Relaxed structures from a DFT study of these cases:
- an O vacancy with added 2 H near the interface of orthorhombic Hf0.5Zr0.5O2(100) on amorphous SiO2
- an O vacancy near the interface of orthorhombic Hf0.5Zr0.5O2(100) on amorphous SiO2

They can include metastable forms and reference structures, such as a clean host or a free molecule. Learned potentials proposed many of the starting structures, and made any amorphous part.

A periodic cell (H2Hf25O173Si37Zr25, charge +4), relaxed in r2SCAN:
262
Lattice="11.3069 0 0 0.0483 11.343 0 0 0 25.8547" pbc="T T T"
O 11.174 10.214 0.029
O 2.829 5.94 0.148
O 6.728 0.966 0.179
O 4.922 7.593 0.187
O 7.243 8.752 0.237
O 9.292 1.774 0.281
O 0.297 6.671 0.301
O 2.435 10.848 0.363
O 4.845 3.992 0.458
Zr 2.446 1.754 0.904
Zr 9.108 4.004 0.905
Hf 1.06 4.86 0.878
Hf 3.53 9.205 0.994
Zr 11.28 8.514 1.126
Zr 4.628 5.778 1.213
Zr 6.83 10.589 1.262
Hf 10.471 0.518 1.419
Hf 5.928 2.663 1.368
Hf 8.217 7.294 1.351
O 4.268 1.47 1.79
O 10.914 3.577 1.821
O 8.8 10.636 1.762
O 6.575 6.081 1.852
O 1.836 8.367 1.887
O 7.714 3.211 2.446
O 2.047 3.314 2.445
O 5.331 10.012 2.428
O 0.945 0.98 2.46
O 9.911 7.814 2.512
O 8.897 5.496 2.557
O 4.166 7.835 2.61
O 3.3 5.487 2.678
O 11.035 10.123 2.695
O 6.53 0.912 2.79
O 0.733 6.004 2.926
O 7.483 8.585 2.944
O 9.801 1.51 3.144
O 5.326 3.826 3.089
O 3.026 10.623 3.067
Zr 2.429 7.223 3.549
Zr 4.606 0.426 3.6
Zr 0.285 2.737 3.581
Zr 7.059 4.989 3.608
Zr 9.254 9.573 3.665
Hf 10.313 6.176 3.943
Hf 5.633 8.507 3.915
Hf 1.269 10.761 3.949
Hf 7.979 1.712 4.034
Hf 3.445 3.954 3.991
O 3.479 1.865 4.506
O 10.348 4.118 4.534
O 5.843 6.445 4.468
O 1.262 8.663 4.513
O 8.194 11.017 4.634
O 0.511 1.145 5.029
O 9.59 7.953 5.001
O 7.332 3.437 5.106
O 2.766 5.707 5.122
O 5.07 10.256 5.057
O 1.667 3.444 5.244
O 8.47 5.703 5.17
O 3.941 8 5.23
O 10.729 10.207 5.313
O 6.211 1.185 5.381
O 6.996 8.748 5.623
O 4.69 4.144 5.747
O 0.168 6.392 5.723
O 2.423 10.977 5.772
O 9.223 1.914 5.9
Zr 4.607 6.248 6.211
Zr 0.11 8.449 6.245
Zr 2.285 1.698 6.289
Zr 9.138 3.991 6.267
Zr 6.864 10.781 6.274
Hf 10.404 0.423 6.527
Hf 8.138 7.302 6.469
Hf 1.417 5.034 6.614
Hf 3.658 9.596 6.562
Hf 5.879 2.785 6.655
O 6.456 6.102 7.092
O 4.142 1.635 7.207
O 1.933 8.494 7.151
O 10.951 3.912 7.26
O 8.636 10.927 7.386
O 0.66 1.148 7.648
O 9.842 7.916 7.606
O 3.186 5.59 7.701
O 5.389 10.156 7.704
O 7.685 3.301 7.791
O 8.816 5.605 7.808
O 4.308 7.893 7.805
O 2.06 3.341 7.917
O 10.974 10.176 8.001
O 6.473 1.07 8.055
O 7.487 8.455 8.161
O 0.796 6.229 8.321
O 3.04 10.752 8.4
O 5.325 3.871 8.46
Zr 2.543 7.391 8.847
Zr 6.999 5.154 8.878
Zr 9.05 9.571 8.882
Zr 4.668 0.573 8.972
Zr 0.253 2.958 8.995
Hf 10.262 6.335 9.111
Hf 5.684 8.607 9.185
Hf 1.215 10.762 9.206
Hf 3.49 4.065 9.275
Hf 7.709 1.901 9.435
O 9.768 1.855 9.45
O 5.741 6.553 9.659
O 1.31 8.759 9.727
O 3.566 2.024 9.898
O 10.334 4.373 9.924
O 0.752 1.228 10.157
O 9.78 8.108 10.154
O 2.789 5.823 10.267
O 8.425 6.004 10.376
O 5.222 10.322 10.396
O 8.393 0.06 10.464
O 7.407 3.637 10.527
O 3.957 8.168 10.473
O 7.401 9.121 10.495
O 1.673 3.554 10.588
O 6.109 1.36 10.673
O 10.986 10.373 10.801
O 0.083 6.516 10.978
O 4.7 4.328 11.094
O 2.571 11.043 11.149
Hf 10.271 0.828 11.225
Zr 2.4 1.675 11.535
Zr 4.496 6.437 11.466
Zr 0.267 8.492 11.514
Zr 9.059 4.417 11.636
Hf 8.33 7.676 11.625
Zr 6.736 10.831 11.623
Hf 1.337 5.255 11.824
O 6.47 6.764 12.082
O 9.011 2.262 12.175
Hf 5.794 3.148 12.312
O 1.999 8.341 12.295
Hf 3.509 9.607 12.272
O 10.961 4.016 12.455
O 0.48 1.512 12.603
O 9.784 8.657 12.7
O 4.094 1.628 12.777
H 8.331 2.026 12.831
O 3.03 5.958 12.855
O 8.895 6.073 12.977
O 7.191 8.96 13.024
O 5.184 10.66 13.109
O 4.646 7.99 13.155
O 6.562 1.344 13.258
O 1.984 3.443 13.275
O 7.339 4.231 13.251
O 9.637 11.141 13.276
Si 0.383 2.921 13.396
Si 6.207 7.736 13.422
O 0.73 6.077 13.613
Si 5.103 0.784 13.81
O 4.646 3.871 13.798
H 9.381 0.451 13.963
Si 9.991 9.638 13.98
O 2.741 10.207 14.027
Si 7.856 5.529 14.167
O 0.258 9.417 14.221
Si 2.164 6.365 14.268
Si 3.189 3.801 14.487
O 6.77 6.714 14.559
O 11.051 2.779 14.809
Si 1.767 9.303 14.934
O 2.305 7.772 14.988
O 2.713 5.161 15.213
O 8.989 9.503 15.204
O 4.874 0.949 15.394
O 2.906 2.55 15.467
O 8.643 5.175 15.508
O 0.179 0.391 15.916
Si 10.982 1.895 16.165
Si 4.127 2.032 16.408
O 9.405 1.788 16.48
O 9.647 7.395 16.526
O 1.596 9.698 16.489
O 5.01 3.383 16.636
Si 9.149 8.918 16.739
Si 9.408 5.823 16.816
O 10.767 4.997 17.068
Si 0.427 10.622 17.111
O 0.527 2.659 17.283
O 7.459 3.209 17.375
O 10.35 9.8 17.363
O 7.731 9.04 17.514
Si 8.648 2.25 17.846
O 3.677 1.478 17.854
Si 6.016 3.709 17.873
Si 11.081 3.81 18.148
O 8.615 5.662 18.185
O 6.086 5.265 18.318
O 0.757 0.04 18.473
O 8.087 0.941 18.581
O 9.73 3.094 18.717
Si 7.03 8.896 19.008
O 5.565 2.758 19.093
Si 7.364 5.862 19.168
O 5.407 8.962 19.185
O 0.717 4.284 19.328
Si 4.247 1.856 19.358
O 7.38 7.42 19.541
O 1.242 6.865 19.663
Si 8.407 0.119 19.94
O 7.674 10.055 19.921
Si 0.268 10.93 19.947
O 0.512 9.349 19.975
O 4.678 0.504 20.098
O 10.02 11.219 20.065
O 3.286 2.658 20.4
Si 1.176 5.407 20.364
O 3.014 8.708 20.415
O 7.524 5.013 20.524
Si 1.478 8.211 20.538
Si 4.616 8.731 20.606
O 2.644 5.107 20.939
O 0.963 0.379 21.12
O 7.981 1.032 21.176
O 5.095 4.346 21.232
O 5.104 7.372 21.347
Si 3.576 3.904 21.433
O 0.165 5.462 21.632
Si 4.673 0.112 21.679
O 5.03 9.882 21.67
Si 6.585 4.587 21.773
O 0.97 7.919 22.061
O 3.253 0.383 22.348
Si 7.219 1.638 22.427
O 7.175 3.241 22.414
Si 1.681 0.591 22.532
O 5.748 0.984 22.512
Si 0.396 6.576 22.784
O 6.477 5.759 22.888
Si 5.419 6.982 22.882
O 3.37 3.641 23.03
O 1.387 2.064 23.145
O 4.055 6.627 23.67
O 10.345 6.679 23.651
O 6.121 8.21 23.706
O 1.226 10.856 23.656
O 8.069 1.281 23.774
O 1.556 6.172 23.832
Si 2.513 2.78 24.093
Si 2.771 6.875 24.636
O 3.321 1.668 24.945
Si 10.155 6.346 25.228
O 2.593 8.4 25.171
Si 5.865 8.626 25.216
Si 1.129 11.037 25.234
Si 7.915 1.792 25.266
O 1.872 3.501 25.465
O 10.66 4.685 25.489
O 5.192 10.041 25.649
O 7.42 3.294 25.654
O 0.594 1.159 25.789
O 8.619 5.796 25.8
O 9.656 7.9 25.823

A periodic cell (H2Hf25O173Si37Zr25, charge +4), relaxed in r2SCAN:
262
Lattice="11.3069 0 0 0.0483 11.343 0 0 0 25.8547" pbc="T T T"
O 11.187 10.215 0.042
O 2.839 5.941 0.148
O 6.744 0.968 0.185
O 4.929 7.6 0.197
O 9.306 1.773 0.286
O 0.309 6.672 0.31
O 7.251 8.751 0.251
O 2.448 10.853 0.365
O 4.854 3.989 0.469
Zr 2.464 1.755 0.908
Zr 9.126 4.003 0.918
Hf 1.074 4.862 0.891
Hf 3.539 9.213 1.008
Zr 11.295 8.515 1.136
Zr 4.641 5.78 1.211
Zr 6.849 10.594 1.268
Hf 10.484 0.519 1.43
Hf 5.945 2.663 1.379
Hf 8.231 7.295 1.363
O 4.288 1.462 1.788
O 10.932 3.575 1.834
O 8.818 10.628 1.764
O 6.588 6.081 1.861
O 1.849 8.364 1.9
O 5.357 10.004 2.44
O 0.963 0.979 2.471
O 7.734 3.21 2.462
O 2.071 3.313 2.451
O 9.93 7.813 2.524
O 8.913 5.497 2.569
O 4.181 7.839 2.626
O 3.317 5.49 2.681
O 11.051 10.125 2.716
O 6.542 0.916 2.796
O 0.752 6.005 2.936
O 7.506 8.569 2.967
O 5.35 3.826 3.097
O 3.039 10.618 3.058
O 9.818 1.507 3.153
Zr 4.623 0.409 3.595
Zr 0.312 2.729 3.591
Zr 7.077 4.99 3.618
Zr 2.448 7.224 3.561
Zr 9.271 9.574 3.68
Hf 10.33 6.183 3.949
Hf 5.652 8.498 3.929
Hf 7.998 1.707 4.045
Hf 3.472 3.958 3.993
Hf 1.285 10.767 3.966
O 3.517 1.865 4.49
O 10.369 4.119 4.537
O 5.849 6.434 4.474
O 1.278 8.669 4.525
O 8.184 11.005 4.607
O 0.54 1.147 5.048
O 9.617 7.962 5.018
O 7.361 3.443 5.131
O 2.793 5.704 5.128
O 5.095 10.251 5.065
O 1.696 3.444 5.23
O 8.494 5.713 5.184
O 3.959 7.997 5.254
O 6.248 1.194 5.408
O 10.752 10.229 5.364
O 7.01 8.732 5.647
O 0.196 6.394 5.723
O 4.715 4.125 5.763
O 2.482 10.974 5.761
O 9.237 1.897 5.904
Zr 4.63 6.239 6.224
Zr 0.134 8.454 6.247
Zr 2.359 1.691 6.257
Zr 9.168 3.983 6.252
Zr 6.885 10.777 6.272
Hf 8.167 7.314 6.492
Hf 10.424 0.435 6.605
Hf 1.437 5.029 6.607
Hf 3.695 9.598 6.591
Hf 5.926 2.784 6.694
O 6.487 6.105 7.089
O 4.202 1.603 7.219
O 10.99 3.853 7.242
O 1.943 8.528 7.186
O 8.651 10.84 7.329
O 0.793 1.105 7.631
O 9.884 7.931 7.624
O 3.194 5.593 7.708
O 5.443 10.158 7.732
O 8.872 5.606 7.83
O 4.334 7.89 7.822
O 2.14 3.318 7.873
O 7.75 3.327 7.852
O 6.535 1.103 8.139
O 10.959 10.22 8.098
O 7.511 8.409 8.224
O 0.803 6.211 8.315
O 3.096 10.707 8.438
O 5.337 3.898 8.453
Zr 0.395 2.806 8.892
Zr 7.004 5.188 8.89
Zr 2.566 7.372 8.851
Zr 9.017 9.631 8.945
Zr 4.719 0.57 9
O 9.836 1.706 9.148
H 9.596 4.04 9.094
Hf 10.28 6.453 9.097
Hf 5.695 8.612 9.225
Hf 3.526 4.056 9.3
Hf 1.266 10.669 9.263
Hf 7.792 1.947 9.534
O 5.737 6.545 9.686
O 10.246 4.262 9.78
O 1.288 8.677 9.758
O 3.578 2.011 9.914
O 0.774 1.169 10.146
O 9.769 8.146 10.188
O 2.789 5.807 10.273
O 8.486 5.977 10.399
O 5.239 10.335 10.438
O 8.466 11.317 10.36
O 1.629 3.534 10.537
O 7.279 3.733 10.514
O 3.964 8.155 10.493
O 7.369 9.095 10.563
O 6.155 1.357 10.755
O 0.045 6.447 10.949
O 11.058 10.338 10.903
Hf 10.257 0.833 11.149
O 4.657 4.287 11.127
O 2.585 11.015 11.152
Zr 2.39 1.642 11.541
Zr 4.495 6.403 11.49
O 8.948 2.289 11.641
Zr 0.248 8.452 11.581
Zr 8.948 4.346 11.719
Hf 8.321 7.643 11.662
Zr 6.752 10.847 11.682
Hf 1.337 5.232 11.807
O 6.462 6.716 12.114
Hf 5.821 3.083 12.337
O 2.003 8.327 12.306
Hf 3.524 9.582 12.278
O 10.92 4.014 12.405
O 0.436 1.513 12.571
O 9.753 8.644 12.733
O 4.028 1.57 12.808
O 3.006 5.952 12.856
O 8.863 6.069 13.04
O 7.183 8.907 13.084
O 5.181 10.62 13.139
O 1.948 3.446 13.249
O 4.632 7.95 13.174
O 9.504 11.163 13.19
O 6.489 1.319 13.328
O 7.353 4.191 13.287
Si 0.343 2.923 13.357
Si 6.19 7.691 13.457
O 0.694 6.106 13.563
H 9.098 0.479 13.808
O 4.622 3.839 13.791
Si 5.039 0.743 13.853
Si 9.946 9.703 13.955
O 2.738 10.207 14.023
Si 7.837 5.512 14.217
O 0.231 9.501 14.158
Si 2.12 6.379 14.25
Si 3.162 3.804 14.474
O 6.712 6.657 14.602
O 11.007 2.8 14.77
Si 1.725 9.331 14.912
O 2.227 7.785 14.981
O 2.666 5.166 15.189
O 8.981 9.579 15.208
O 4.79 0.917 15.433
O 2.865 2.568 15.469
O 8.628 5.161 15.553
O 0.139 0.422 15.913
Si 10.942 1.93 16.139
Si 4.075 2.04 16.422
O 9.371 1.834 16.471
O 9.597 7.43 16.504
O 1.542 9.724 16.465
O 4.982 3.379 16.64
Si 9.118 8.959 16.732
Si 9.393 5.859 16.834
O 10.768 5.062 17.091
Si 0.389 10.655 17.106
O 0.499 2.703 17.243
O 7.431 3.229 17.399
O 10.32 9.825 17.377
O 7.698 9.073 17.504
Si 8.634 2.282 17.85
O 3.62 1.508 17.876
Si 5.983 3.722 17.88
Si 11.075 3.845 18.14
O 8.601 5.694 18.201
O 6.06 5.281 18.319
O 0.73 0.067 18.469
O 8.098 0.963 18.586
O 9.722 3.131 18.71
Si 7.007 8.923 19.002
O 5.528 2.777 19.102
Si 7.336 5.885 19.169
O 5.385 8.99 19.188
O 0.723 4.291 19.323
Si 4.213 1.875 19.373
O 7.351 7.445 19.532
O 1.232 6.876 19.664
Si 8.404 0.136 19.944
O 7.659 10.078 19.916
Si 0.261 10.944 19.948
O 0.516 9.366 19.964
O 4.655 0.521 20.104
O 10.013 11.222 20.087
O 3.262 2.672 20.427
Si 1.172 5.417 20.363
O 3.006 8.713 20.432
O 7.503 5.037 20.526
Si 1.468 8.222 20.54
Si 4.608 8.748 20.614
O 2.641 5.128 20.942
O 0.964 0.388 21.121
O 7.975 1.049 21.178
O 5.084 4.357 21.248
Si 3.564 3.923 21.448
O 5.108 7.392 21.352
O 0.163 5.469 21.634
Si 4.667 0.129 21.685
O 5.026 9.9 21.677
Si 6.577 4.603 21.78
O 0.948 7.933 22.059
O 3.249 0.395 22.362
Si 7.215 1.656 22.43
O 7.175 3.259 22.418
Si 1.675 0.6 22.537
O 5.743 1.004 22.513
Si 0.392 6.584 22.786
O 6.474 5.774 22.896
Si 5.421 7.001 22.887
O 3.355 3.664 23.044
O 1.381 2.071 23.154
O 4.057 6.648 23.675
O 10.345 6.676 23.661
O 6.127 8.224 23.715
O 1.223 10.862 23.661
O 8.07 1.297 23.775
O 1.558 6.19 23.831
Si 2.508 2.787 24.1
Si 2.772 6.885 24.643
O 3.326 1.674 24.944
Si 10.166 6.346 25.239
O 2.594 8.407 25.189
Si 5.873 8.633 25.227
Si 1.139 11.04 25.241
Si 7.928 1.797 25.271
O 1.876 3.502 25.477
O 10.673 4.686 25.502
O 7.434 3.298 25.669
O 5.204 10.047 25.664
O 0.605 1.161 25.801
O 8.632 5.795 25.814
O 9.668 7.901 25.835

A periodic cell (H2Hf25O173Si37Zr25, charge +4), relaxed in r2SCAN:
262
Lattice="11.3069 0 0 0.0483 11.343 0 0 0 25.8547" pbc="T T T"
O 11.187 10.201 0.049
O 2.831 5.936 0.143
O 6.737 0.955 0.185
O 4.924 7.594 0.192
O 7.244 8.743 0.249
O 9.3 1.756 0.281
O 0.301 6.665 0.301
O 2.444 10.845 0.364
O 4.849 3.975 0.468
Zr 2.458 1.744 0.906
Zr 9.122 3.989 0.905
Hf 1.065 4.854 0.882
Hf 3.533 9.206 1.005
Zr 11.288 8.501 1.138
Zr 4.637 5.769 1.196
Zr 6.844 10.584 1.271
Hf 10.476 0.502 1.43
Hf 5.94 2.647 1.375
Hf 8.221 7.285 1.354
O 4.28 1.448 1.786
O 10.929 3.567 1.826
O 8.815 10.608 1.761
O 6.579 6.068 1.856
O 1.847 8.347 1.889
O 5.352 9.988 2.443
O 0.958 0.961 2.476
O 7.729 3.198 2.457
O 2.067 3.297 2.452
O 9.919 7.797 2.516
O 8.903 5.479 2.553
O 4.18 7.824 2.621
O 3.322 5.469 2.671
O 11.04 10.111 2.737
O 6.532 0.902 2.79
O 0.75 5.99 2.914
O 7.5 8.552 2.969
O 9.814 1.498 3.137
O 5.352 3.804 3.101
O 3.029 10.603 3.057
Zr 2.454 7.2 3.542
Zr 4.616 0.393 3.59
Zr 0.311 2.712 3.583
Zr 7.068 4.978 3.613
Zr 9.258 9.557 3.687
Hf 10.32 6.158 3.918
Hf 5.643 8.485 3.933
Hf 7.993 1.703 4.033
Hf 3.476 3.94 3.99
Hf 1.279 10.757 3.977
O 3.519 1.851 4.484
O 10.362 4.103 4.518
O 5.837 6.419 4.469
O 1.289 8.651 4.5
O 8.174 10.995 4.586
O 9.623 7.935 5.004
O 0.531 1.136 5.06
O 7.355 3.441 5.136
O 2.799 5.691 5.12
O 5.091 10.241 5.071
O 1.702 3.426 5.228
O 8.494 5.704 5.172
O 3.954 7.992 5.261
O 6.245 1.195 5.404
O 10.773 10.197 5.432
O 7.007 8.715 5.649
O 0.202 6.355 5.681
O 9.229 1.889 5.843
O 4.706 4.103 5.774
O 2.498 10.97 5.755
Zr 9.176 3.974 6.233
Zr 4.63 6.229 6.223
Zr 0.16 8.379 6.194
Zr 2.376 1.674 6.259
Zr 6.876 10.774 6.258
Hf 8.177 7.31 6.488
Hf 10.42 0.466 6.613
Hf 1.449 5.006 6.6
Hf 3.693 9.599 6.61
Hf 5.936 2.775 6.705
O 6.497 6.073 7.071
O 4.207 1.584 7.235
O 11.01 3.835 7.217
O 1.927 8.55 7.184
O 8.629 10.76 7.277
O 0.855 1.093 7.644
O 9.912 7.989 7.624
O 3.198 5.59 7.705
O 8.907 5.624 7.807
O 4.335 7.888 7.822
O 5.46 10.151 7.757
O 2.146 3.324 7.884
O 7.762 3.345 7.874
O 6.539 1.105 8.157
O 0.802 6.229 8.265
O 7.497 8.309 8.251
O 10.853 10.41 8.325
O 5.351 3.899 8.46
O 3.094 10.674 8.479
O 9.764 1.664 8.572
Zr 2.551 7.387 8.844
Zr 0.43 2.78 8.878
Zr 7.019 5.2 8.872
Zr 8.98 9.617 8.946
Zr 4.719 0.548 9.023
H 10.037 0.842 9.01
H 9.619 4.097 8.989
Hf 10.302 6.493 9.081
Hf 5.692 8.607 9.232
Hf 3.548 4.064 9.297
Hf 1.252 10.656 9.392
Hf 7.801 1.957 9.571
O 10.25 4.227 9.716
O 5.727 6.532 9.679
O 1.256 8.637 9.772
O 3.582 2.012 9.912
O 0.56 1.175 10.217
O 9.799 8.174 10.215
O 8.578 0.017 10.317
O 2.776 5.812 10.259
O 8.514 5.977 10.371
O 1.641 3.514 10.537
O 3.968 8.161 10.471
O 7.414 9.156 10.549
O 5.251 10.322 10.512
O 7.261 3.743 10.556
O 6.215 1.326 10.765
O 0.045 6.386 10.908
O 4.628 4.304 11.132
O 11.237 10.283 11.126
O 2.604 11.075 11.132
O 9.132 2.295 11.342
Zr 2.375 1.675 11.544
Zr 4.495 6.426 11.476
Hf 10.251 0.619 11.662
Zr 8.985 4.359 11.658
Hf 8.343 7.651 11.651
Zr 0.275 8.351 11.709
Zr 6.807 10.85 11.743
Hf 1.361 5.218 11.781
O 6.47 6.728 12.09
O 2.086 8.377 12.286
Hf 3.58 9.637 12.257
Hf 5.816 3.15 12.372
O 10.937 4.02 12.432
O 0.51 1.521 12.741
O 3.998 1.618 12.814
O 3.01 5.981 12.836
O 9.761 8.518 12.802
O 8.887 6.047 12.998
O 7.189 8.92 13.052
O 4.655 7.982 13.162
O 5.226 10.677 13.165
O 9.416 11.05 13.175
O 6.456 1.421 13.345
O 1.955 3.537 13.264
O 7.397 4.182 13.282
Si 0.373 2.981 13.432
O 0.694 6.309 13.442
Si 6.21 7.695 13.44
O 4.622 3.922 13.816
Si 5.026 0.808 13.863
Si 9.897 9.693 13.953
O 2.74 10.288 13.973
O 0.219 9.52 14.125
Si 7.884 5.51 14.203
Si 2.116 6.487 14.195
Si 3.156 3.903 14.492
O 6.753 6.659 14.572
O 11.023 2.908 14.84
O 2.256 7.875 14.947
Si 1.722 9.414 14.869
O 2.6 5.267 15.162
O 8.969 9.487 15.225
O 4.749 0.98 15.436
O 2.851 2.672 15.488
O 8.669 5.186 15.547
O 0.114 0.462 15.903
Si 10.917 1.963 16.161
Si 4.05 2.104 16.434
O 1.558 9.796 16.425
O 9.352 1.888 16.495
O 9.659 7.415 16.58
O 4.971 3.43 16.667
Si 9.144 8.939 16.755
Si 9.408 5.85 16.866
O 10.767 5.035 17.14
Si 0.389 10.691 17.088
O 0.487 2.678 17.298
O 7.418 3.257 17.44
O 10.335 9.844 17.368
O 7.728 9.047 17.539
O 3.586 1.554 17.877
Si 8.618 2.3 17.88
Si 5.969 3.746 17.917
Si 11.068 3.82 18.191
O 8.576 5.682 18.207
O 6.04 5.301 18.372
O 0.739 0.076 18.464
O 8.081 0.967 18.591
O 9.707 3.127 18.765
Si 7.024 8.913 19.026
O 5.508 2.78 19.12
Si 7.337 5.888 19.203
O 5.397 8.964 19.186
Si 4.186 1.885 19.378
O 0.732 4.264 19.362
O 7.376 7.444 19.584
O 1.226 6.864 19.664
Si 8.403 0.139 19.944
O 0.521 9.361 19.946
O 7.647 10.087 19.936
Si 0.262 10.94 19.933
O 4.614 0.514 20.089
O 10.012 11.214 20.068
O 3.249 2.677 20.447
Si 1.175 5.412 20.378
O 3.006 8.697 20.422
Si 1.465 8.216 20.529
O 7.511 5.026 20.55
Si 4.608 8.733 20.606
O 2.646 5.14 20.964
O 0.959 0.376 21.119
O 7.995 1.062 21.18
O 5.086 4.352 21.267
O 5.105 7.38 21.354
Si 3.563 3.927 21.464
O 0.159 5.468 21.642
Si 4.654 0.119 21.668
O 5.021 9.893 21.662
Si 6.579 4.596 21.8
O 0.941 7.936 22.051
O 3.244 0.377 22.367
Si 7.212 1.648 22.427
O 7.171 3.252 22.443
Si 1.67 0.588 22.534
O 5.739 0.998 22.483
Si 0.385 6.591 22.783
O 6.474 5.772 22.913
Si 5.417 6.996 22.889
O 3.35 3.665 23.059
O 1.38 2.06 23.152
O 4.054 6.64 23.677
O 10.337 6.68 23.657
O 6.118 8.227 23.711
O 1.213 10.854 23.661
O 8.056 1.27 23.775
O 1.55 6.197 23.829
Si 2.503 2.776 24.101
Si 2.768 6.883 24.639
O 3.322 1.664 24.946
Si 10.157 6.341 25.232
O 2.594 8.406 25.183
Si 5.867 8.63 25.224
Si 1.134 11.03 25.24
Si 7.921 1.78 25.268
O 1.869 3.49 25.477
O 10.666 4.679 25.492
O 7.429 3.282 25.664
O 5.199 10.043 25.667
O 0.598 1.148 25.805
O 8.624 5.786 25.806
O 9.66 7.894 25.833
